Compound & Case & Theory & Remark & Result \\
\hline
amorphous SiO$_{2}$ with a surface OH density of 4.1 nm⁻² & C atom (in a molecule with no bond to the surface; bonded to 3 H and C; one of 2 alike) of intact adsorbed SiMe3(NEt2), 0.69 nm⁻² coverage & PBEsol ΔSCF on r2SCAN+rVV10 geometries & not checked against measurements; one small patch, and a learned potential made the glass; the surface is metastable, as it has a lower form; at best metastable, as a reacted form is lower & core-level C 1s binding-energy shift (relative to C bonded to 3 H and C in gaseous SiMe3(NEt2)) 0.42 eV \\
(2×2)-O_hcp/Ru(0001) at θ_O = 0.25 & C atom (in C3H7ClSi; bonded to 2 H and 2 C) of reacted Si(nPr)Cl3 (split into C3H7ClSi (on O and Ru) and 2 × Cl (on Ru)), 0.99 nm⁻² coverage & r2SCAN ΔSCF on r2SCAN+rVV10 geometries & not checked against measurements; other products may be lower & core-level C 1s binding-energy shift (relative to C bonded to 2 H and 2 C in gaseous Si(nPr)Cl3, after adding the adsorbate-free surface's work function) -1.47 eV; initial-state part of the C 1s shift (relative to C bonded to 2 H and 2 C in gaseous Si(nPr)Cl3, after adding the adsorbate-free surface's work function) 0.06 eV; final-state (screening) part of the C 1s shift (relative to C bonded to 2 H and 2 C in gaseous Si(nPr)Cl3, after adding the adsorbate-free surface's work function) -1.53 eV \\